Computed values

We ran r²SCAN+rVV10 on BaTm₂Se₄ (Pnma, #62) and found that its ΔHf is -2.31 eV atom⁻¹.